DFT results

PBE gives tetragonal Pb2Pt2Y [I4/mmm] a volume of 25.1 Å³/atom.